[HSE06@PBE] Hf₂ZrS₃Se₃, 2D sheet, uniaxial Δa/a0 = +2%, with a the shortest lattice vector: ionisation energy = 6.3 eV
[HSEsol] WSSe, 2D sheet (remark: doubtful): ionisation energy = 6.2 eV
[LDA] SnO, 2D sheet, uniaxial Δa/a0 = -3%, with a the shortest lattice vector: ionisation energy = 5.7 eV
[HSE06@PBE] WS₂, 2D sheet: ionisation energy = 5.9 eV
[PBEsol] ZrSSe, sheet, +2% biaxial strain in its plane (remark: doubtful): ionisation energy = 5.9 eV
[PBE] Hf₂TiSe₆, 2D sheet, +1% in-plane uniaxial strain perpendicular to the shortest lattice vector: ionisation energy = 5.2 eV
[RPBE] BiSbSeTe₂, 2D sheet (remark: doubtful): ionisation energy = 5.2 eV
[LDA] GeSe, 2D sheet: ionisation energy = 4.4 eV